We ran HSE06 on Ga2Al3P5 (space group R3m) (at 4 GPa) and found that its calculated band gap is 2.1 eV.
We ran r²SCAN on SrGeNb$_{2}$O$_{8}$ (space group C2/m) and found that its calculated smallest direct gap is 4.669 eV.
When LaAuSn (space group P6$_{3}$mc) (-1% biaxial strain in the (0001) plane) is calculated with PET-OMat-S (machine-learned potential) (remark: without LO-TO splitting), the top optical phonon is 152 cm-1.
We ran HSE06 on MgZr2Sn (space group I4/mmm) and found that its calculated band gap is 0.0 eV.
We ran GFN1-xTB (tight binding) on Al7P2As4Sb (space group R3m) and found that its volume is 22 Å³/atom.
When stannite Ag$_{2}$CdGeSe$_{4}$ is calculated with r²SCAN, the energy of formation is -0.4 eV/atom.
When FePd$_{2}$Cu (space group P4/mmm) (+0.75% uniaxial strain along [001]) is calculated with r²SCAN+rVV10, the density of states within about 0.2 eV of the Fermi level is 0.560 states/eV per atom, the mean Fermi velocity is 5.182 10⁵ m/s, the spin polarisation near the Fermi level is -54.61 %, the largest spin moment on one atom is 3.344 μB, the energy relative to the unstrained cell is 0.105 meV/atom and the uniaxial stress, positive in tension is 0.437 GPa.
We ran r²SCAN on Hf$_{8}$Rh$_{2}$AgAu (space group I4/mmm) (-2% biaxial strain in the (110) plane) and found that its lattice constant a is 4.575 Å, its lattice constant c is 21.95 Å, its density is 14.03 g/cm³, its mean distance to the nearest neighbour is 2.878 Å, its shortest distance from Ag to its first shell of neighbours is 2.953 Å and its longest distance from Ag to its first shell of neighbours is 3.299 Å.
We ran MACE-MPA-0 (machine-learned potential) on CaPdSi (space group P4/nmm) and found that its energy of formation is -0.7 eV/atom.
When Rb2ScCl5 (space group P4/mmm) is calculated with PBEsol, the elastic constant C33 is 59.24 GPa, the elastic constant C44 is 1.93 GPa and the Poisson's ratio (Hill average) is 0.322.
When MoTi$_{5}$C$_{4}$Si$_{2}$ (space group P3m1) is calculated with r²SCAN, the energy of formation is -0.9 eV/atom.
We ran HSE06+D3(BJ) on C$_{4}$F$_{12}$P$_{2}$ (space group P$\bar{1}$) and found that its calculated smallest direct gap is 5.387 eV, its shear modulus (Hill average) is 2.64 GPa, its Young's modulus (Hill average) is 6.85 GPa and its Poisson's ratio (Hill average) is 0.295.